An O atom (bonded to 2 In and 1 Zn; 3.81 Å from the defect) at an O vacancy holding one H (charge -1; as H on metal; the missing O was bonded to 2 In, 1 Ga and 1 Zn; nearest metals Zn at 1.8 Å, Ga at 1.9 Å, In at 2.0 Å, In at 2.6 Å and In at 3.8 Å) in low-density a-InGaZnO4 (ρ = 5.24 g/cm³) was studied in LAK on r2SCAN geometries (remark: such values missed their lab check; a learned potential made the glass; it may ionize in a larger cell; metals trap two of the electrons, and in HSE06 such forms are almost never as stable as charge +1), where its oxygen-17 quadrupolar coupling C_Q equals 4.62 MHz.